DFT results

| Compound | Case | Method | Remark | Result |
|---|---|---|---|---|
| the reaction SiH3N(CH3)2* → N(CH3)2* + SiH3* on Si-terminated Mo3Si(110) precovered with 8.9 Si per nm² | 1.35 nm² cell | RPBE//rev-vdW-DF2 | - | transition-state energy referenced to the vapour-phase reactant 0.36 eV |
| reaction CH3OH* → CH3* + OH* on Rh(211) precovered with 1.7 hfac per nm² | 1.78 nm² cell, hfac: hexafluoroacetylacetonate | optB88-vdW//rev-vdW-DF2 | the same calculation in rev-vdW-DF2 missed its lab check on clean surfaces' barriers; the layer has a lower arrangement that the search missed; the search may have missed a lower arrangement of the layer; any barrier to entering the layer is left out | transition-state energy referenced to the vapour-phase reactant 0.19 eV |
| reaction SiHCl3* → SiCl3* + H* on Si-terminated tetragonal WSi2(112) precovered with 4.8 CH3 per nm² | surface cell area 1.24 nm² | RPBE//rev-vdW-DF2 | the layer rearranges into a higher form than its reference, and a lower one may exist | transition-state energy referenced to the vapour-phase reactant 2.59 eV |
| elementary step Ir(1,5-cyclooctadiene)(cyclopentadienyl)* → Ir(cyclo[CCHCHCHCH])(1,5-cyclooctadiene)* + H* over Ir(211) | cod: 1,5-cyclooctadiene | optB88-vdW//rev-vdW-DF2 | the same calculation in rev-vdW-DF2 missed its lab check; the barrier may be far too high, as the path may not begin at the reactant's lowest pose; DFT didn't follow the whole path | transition-state energy referenced to the vapour-phase reactant -2.65 eV |
| the reaction HCOOH* → CHOH* + O* on Ru(0001) precovered with 1.3 dmbd per nm² | 1.59 nm² cell, dmbd: 2,3-dimethylbutadiene | RPBE//rev-vdW-DF2 | any barrier to entering the layer is left out | transition-state energy referenced to the vapour-phase reactant 0.80 eV |
| reaction NiCp(NO)* → Ni(Cp)* + NO* on Al/Ni-terminated NiAl(110) precovered with 4.3 C2H5 per nm² | surface cell area 0.94 nm² | rev-vdW-DF2 | this method missed its lab check on clean surfaces' barriers; the barrier may be too high, as the path starts above the reactants' lowest state; the layer rearranges into a higher form than its reference, and a lower one may exist | transition-state energy referenced to the vapour-phase reactant -0.87 eV; transition-state destabilization relative to the clean surface, both energies referenced to the gas (positive = less stable) 0.64 eV |
| fragmentation of surface-bound Co(CH2CHCH2)(CO)3 into surface-bound Co(CO)3 and CH2CHCH2 on CoSi(100) with Co/Si termination and a pre-existing Si adlayer of 14.1 atoms nm⁻² | surface cell area 1.56 nm² | r²SCAN+rVV10//rev-vdW-DF2 | the same calculation in rev-vdW-DF2 missed its lab check on clean surfaces' barriers; the barrier may be far too high, as the path may not begin at the reactant's lowest pose; the surface itself rearranges; the energy of spin polarization is rev-vdW-DF2's; DFT didn't follow the whole path; the slab's lower magnetic state isn't used | transition-state energy referenced to the vapour-phase reactant 0.28 eV |
| Al–N(CH3)2 bond scission in adsorbed Al(N(CH3)2)2(EtCp) giving Al(N(CH3)2)(EtCp)* + N(CH3)2* on RuAl(110) with mixed Al/Ru termination | - | RPBE//rev-vdW-DF2 | - | transition-state energy referenced to the vapour-phase reactant 0.13 eV |
| reaction Cu(P(CH3)3)(Cp)* → Cu(P(CH3)3)* + (Cp)* on Al-terminated θ-CuAl2(001) precovered with 3.3 (Cp) per nm² | surface cell area 1.83 nm² | rev-vdW-DF2 | this method missed its lab check on clean surfaces' barriers; the barrier may be far too high, as the path may not begin at the reactant's lowest pose; the surface itself rearranges; the layer rearranges into a higher form than its reference, and a lower one may exist; the search may have missed a lower arrangement of the layer; any barrier to entering the layer is left out | transition-state energy referenced to the vapour-phase reactant -0.22 eV |
| bond-breaking step H2O* → OH* + H* on chlorine-precovered molybdenum (321), 7.2 Cl nm⁻² | surface cell area 1.11 nm² | r²SCAN+rVV10//rev-vdW-DF2 | the same calculation in rev-vdW-DF2 missed its lab check on clean surfaces' barriers; any barrier to entering the layer is left out | transition-state energy referenced to the vapour-phase reactant -0.53 eV |
| reaction TiCpCl3* → TiCpCl2* + Cl* on Si-terminated C54-TiSi2(111) precovered with 5.1 I per nm² | surface cell area 1.36 nm² | optB88-vdW//rev-vdW-DF2 | the same calculation in rev-vdW-DF2 missed its lab check on clean surfaces' barriers; any barrier to entering the layer is left out | transition-state energy referenced to the vapour-phase reactant -0.19 eV |
| the reaction TaI5* → TaI4* + I* on Si-terminated TaSi2(10-12) precovered with 17.7 Ta per nm² | 1.53 nm² cell | rev-vdW-DF2 | this method missed its lab check on clean surfaces' barriers; the layer has a lower arrangement that the search missed; the surface itself rearranges; only an estimate, as no saddle converged; a reactant or product has no intact minimum | transition-state energy referenced to the vapour-phase reactant -7.94 eV |
| the reaction Si2Cl6* → 2 SiCl3* on Ni/Si-terminated NiSi(111) precovered with 1.9 (Cp) per nm² | 1.54 nm² cell | r²SCAN+rVV10//rev-vdW-DF2 | the same calculation in rev-vdW-DF2 missed its lab check on clean surfaces' barriers; the barrier may be too low, as DFT didn't follow the whole path; DFT didn't follow the whole path | transition-state energy referenced to the vapour-phase reactant 0.04 eV |
| reaction MoO2Br2* → MoOBr2* + O* on Si-terminated tetragonal MoSi2(112) precovered with 6.5 CH3 per nm² | surface cell area 1.24 nm² | rev-vdW-DF2 | this method missed its lab check on clean surfaces' barriers; the layer has a lower arrangement that the search missed; the saddle has no imaginary mode on a rigid slab; the surface itself rearranges; the layer rearranges into a higher form than its reference, and a lower one may exist; may include a further rebuilding of the surface | transition-state energy referenced to the vapour-phase reactant -1.15 eV; transition-state destabilization relative to the clean surface, both energies referenced to the gas (positive = less stable) 1.62 eV |
| SiH2Cl2* → SiH2Cl* + Cl* step on Si-terminated NiSi2(111) at a CO precoverage of 7.8 nm⁻² | surface cell area 1.15 nm² | r²SCAN+rVV10//rev-vdW-DF2 | the same calculation in rev-vdW-DF2 missed its lab check on clean surfaces' barriers; the layer has a lower arrangement that the search missed; counts from the reactant's rearranged layer; the top may be too high, as its layer is in a higher form than the reactant's; the layer is metastable | transition-state energy referenced to the vapour-phase reactant 0.13 eV; transition-state destabilization relative to the clean surface, both energies referenced to the gas (positive = less stable) -0.18 eV |
| reaction SiH3Cl* → SiH2Cl* + H* on Si-terminated IrSi(011) (axes b < a < c) precovered with 19.1 Ir per nm² | surface cell area 1.57 nm² | optB88-vdW//rev-vdW-DF2 | the same calculation in rev-vdW-DF2 missed its lab check on clean surfaces' barriers; the saddle is mainly another motion than the bond's breaking | transition-state energy referenced to the vapour-phase reactant -0.52 eV |